Computed values

| formula | case | theory | remark | base-10 logarithm of the uptake rate on W(110) relative to SiO₂ at 250 °C | base-10 logarithm of the uptake rate on W(110) relative to SiO₂ at 400 °C |
|---|---|---|---|---|---|
| bare W(110) as against amorphous SiO₂ with 4.1 × 10¹⁴ OH/cm² | initial uptake of MoCl5 after the inhibitor dichlorodimethylsilane (100 Pa; a full layer wherever it stays), under 10 Pa of precursor | transition-state theory on r²SCAN+rVV10 (no better than guessing on published processes) | this method missed its lab check on sticking probabilities; first steps on ideal surfaces, not a film's selectivity; one patch of a glass that a learned potential made; the slab has a lower form; this approach missed its lab check on selectivity; uptake on SiO2 may be too low; uptake on W(110) may be too high | 1.0 | 1.8 |